Computed values

an O vacancy near the interface of amorphous HfO2 on amorphous In2O3, 0.5 Å into the amorphous In2O3 from interface 2, at a site bonded to 1 Hf + 2 In; HISS (remark: one site in one model; one charge is only metastable; the glass itself may hold the carrier; the same calculation in HSE06 missed its lab check); +1/0 trap level above the valence band edge of amorphous In2O3 3.01 eV